DFT results

With RPBE, we obtain for SrHfC$_4$ (C2/m, no. 12) (remark: doubtful: it includes the strain energy of another functional's geometry) an energy of formation of -0.03 eV per atom.